At the HSE06@PBE level, a sheet of SnGeSe2 (space group P21/m) (3 layers) (remark: doubtful: the step to a band edge, which was taken from another method's bands, may not hold here) shows an ionization potential of 4.55 eV.
According to MACE-MPA-0+D3(BJ) (machine-learned potential), a 2D form of S5Se3Sn4 (space group Pm) (1 layer) has an energy of formation of -0.40 eV per atom.
At the PBE level, the (100) facet of ferroelectric orthorhombic zirconium oxide (5.3 Å film) shows a surface energy of 1.00 J/m². Experimentally, ZrO2 (monoclinic, P21/c) has a mean surface energy of 2.9 J/m² (surface enthalpy, hydrated surface, averaged over facets, calorimetry on nanoparticles).
At the PBE level, the (010) facet of CN2Zr3 (space group Immm) (4.6 Å film) (remark: doubtful: it includes the strain energy of another functional's geometry) shows a surface energy of 1.50 J/m².
At the PBEsol level, the (110) facet of TiMoCoAu intermetallic (space group P4mm) (6.7 Å film) shows a computed band gap of 0.00 eV.
According to LDA, the (001) facet of galena (lead sulphide) (space group Fm-3m) (5.9 Å film) has an ionization potential of 4.56 eV. In the lab, PbS (Fm-3m) shows an ionisation energy of 5 eV (photoemission threshold).
According to PET-MAD-S 1.6 (machine-learned potential), AlInPSb (space group P3m1) has a shear modulus (Hill average) of 25.47 GPa, a Young's modulus (Hill average) of 66.49 GPa, an elastic constant C11 of 86.97 GPa, an elastic constant C12 of 39.95 GPa, an elastic constant C13 of 35.40 GPa and an elastic constant C33 of 120.9 GPa.
According to PBE, InGa2Bi3 (space group I-4m2) has a volume of 35.6 Å³ per atom.
According to PBE, Na2TaNbO6 (space group C2) has a computed band gap of 3.86 eV.
According to r2SCAN+rVV10, the (11-20) facet of HfZr intermetallic (space group P-6m2) (9.7 Å film) (remark: doubtful: it includes the strain energy of another functional's geometry) has a surface energy of 2.06 J/m².
According to r2SCAN, a neutral cobalt-site vacancy in cobalt aluminum oxide spinel (56-atom cell) has a net spin moment of the cell of 2.966 μB and a largest spin moment on one atom of 2.592 μB.
At the PBE level, niobium-site hafnium in CN2NbTa2 (space group P1) (1 in 6) shows a lattice constant a of 2.945 Å, a lattice constant b of 5.225 Å, a lattice constant c of 5.311 Å, a mean distance from the doped site to its 6 nearest neighbours of 2.235 Å and a change in volume per atom of 0.692 %.